At the HSE06 (partly with r2SCAN force constants) + T-matrix level, interstitial Ni in BN in F-43m (charge +2, 2 unpaired electrons) (remark: not checked against measurements; the defect's scattering is probably a little low; a weak resonance can come from the cell's size; leaves out scattering by the defect's spin or reorientation) shows a resonant phonon-scattering frequency of 7.1 THz.
At the HSE06 (partly with r2SCAN force constants) + T-matrix level, In on C's site in 4H-SiC in P63mc (4H polytype, hexagonal (h) C site, charge +1, 2 unpaired electrons) (remark: not checked against measurements; the defect's scattering is probably a little low; a weak resonance can come from the cell's size; leaves out scattering by the defect's spin or reorientation; from a small supercell, whose images affect the defect strongly) shows a resonant phonon-scattering frequency of 3.1 THz.
At the PBEsol (partly with r2SCAN force constants) + T-matrix level, phosphorus substituting for oxygen in wurtzite beryllium oxide (defect charge of -1) (remark: not checked against measurements; the defect's scattering is probably a little low; a weak resonance can come from the cell's size; the change in the bonds probably reaches beyond the atoms calculated) shows a resonant phonon-scattering frequency of 6.9 THz.
At the r2SCAN + T-matrix level, zinc substituting for aluminum in zinc-blende aluminum phosphide (defect charge of -1) (remark: not checked against measurements; the defect's scattering is probably a little low; a weak resonance can come from the cell's size) shows a resonant phonon-scattering frequency of 2.9 THz.
At the r2SCAN + T-matrix level, substitutional carbon in diamond cubic silicon in Fd-3m (electrically neutral) (remark: not checked against measurements) shows a resonant phonon-scattering frequency of 7.1 THz.
According to PBEsol (partly with r2SCAN force constants) + T-matrix, tin substituting for aluminum in corundum (aluminum oxide) (defect charge of -1) (remark: not checked against measurements; the defect's scattering is probably a little low; a weak resonance can come from the cell's size) has a resonant phonon-scattering frequency of 3.3 THz.
According to r2SCAN + T-matrix, substitutional oxygen in cubic C (carbon) in Fd-3m (neutral defect with 2 unpaired electrons) (remark: not checked against measurements; leaves out scattering by the defect's spin or reorientation) has a resonant phonon-scattering frequency of 13 THz.
According to PBEsol (partly with r2SCAN force constants) + T-matrix, gallium substituting for aluminum in wurtzite aluminum nitride (electrically neutral) (remark: not checked against measurements) has a resonant phonon-scattering frequency of 5.2 THz.